HSE06 hybrid DFT predicts that tantalum replacing silicon in beta-trisilicon tetranitride in P63/m (charge 0, spin 1/2, about Cs symmetry, nucleus: Si with 4 N at 1.69 to 1.77 Å, 2.97 Å from the atom with the most spin) (remark: the isotropic part lacks core polarization) has an isotropic ²⁹Si hyperfine coupling a of -44.4 MHz and an axial ²⁹Si hyperfine coupling b (A∥ = a + 2b) of -1.32 MHz.
HSE06 hybrid DFT predicts that a copper interstitial in α-quartz silicon dioxide (charge 0, spin 1/2, about C2 symmetry, nucleus: Si with 4 O at 1.64 to 1.71 Å and 1 Cu at 2.33 Å, 2.33 Å from the atom with the most spin) (remark: this charge is never the stable one; the isotropic part lacks core polarization) has an isotropic ²⁹Si hyperfine coupling a of -247 MHz and an axial ²⁹Si hyperfine coupling b (A∥ = a + 2b) of -18.1 MHz.
HSE06 hybrid DFT gives a hydrogen interstitial adjacent to a substitutional zinc atom in diamond cubic elemental silicon in Fd-3m (charge 0, spin 1/2, about C1 symmetry, nucleus: Si with 4 Si at 2.35 to 2.36 Å, 3.76 Å from the atom with the most spin) (remark: probably depends on the cell's size; the isotropic part lacks core polarization) an isotropic ²⁹Si hyperfine coupling a of -7.88 MHz and an axial ²⁹Si hyperfine coupling b (A∥ = a + 2b) of -3.86 MHz.
PBEsol on HSE06 geometries predicts that a silicon-site vacancy adjacent to titanium replacing silicon in 4H-carborundum (4H polytype, charge -3, spin 1/2, on the hexagonal site of Si and the quasi-cubic site of Si, about C1 symmetry, nucleus: Si with 4 C at 1.83 to 1.91 Å, 1.83 Å from the atom with the most spin, the lower in isotropic coupling's size of 2 such) (remark: the isotropic part lacks core polarization) has an isotropic ²⁹Si hyperfine coupling a of 20.6 MHz and an axial ²⁹Si hyperfine coupling b (A∥ = a + 2b) of 0.56 MHz.
PBEsol on HSE06 geometries gives an oxygen-site vacancy in disilicon dinitride oxide (Si2N2O) in Cmc21 (charge -1, spin 1/2, about C1 symmetry, nucleus: Si with 3 N at 1.79 to 1.84 Å and 1 Si at 2.38 Å, with the most spin) (remark: the isotropic part lacks core polarization) an isotropic ²⁹Si hyperfine coupling a of 2.59 MHz and an axial ²⁹Si hyperfine coupling b (A∥ = a + 2b) of -19.1 MHz.